PBE0-D3(BJ) on r2SCAN+rVV10 geometries run on amorphous GeSe2, one CO molecule (remark: not checked against measurements; a learned potential made the glass; in some cells a lower path may be missing, or counted from a lower form of the glass, or one of the path's saddles is unconfirmed, so the barrier may be too low, or what the saddle joins is unconfirmed, or the top is approximate, as no saddle converged) finished: activation energy for diffusion, from the most stable site to the top of the easiest path through the glass (median of 5 cells) = 0.76 eV
rev-vdW-DF2 on r2SCAN+rVV10 geometries run on InGaZnO4 in the amorphous state, one Kr atom (remark: not checked against measurements; a learned potential made the glass; in some cells a lower path may be missing, or the gas only turns or shifts at the saddle, or one of the path's saddles is unconfirmed, so the barrier may be too low, or the energy may include a settling of the glass) finished: activation energy for diffusion, from the most stable site to the top of the easiest path through the glass (median of 5 cells) = 2.76 eV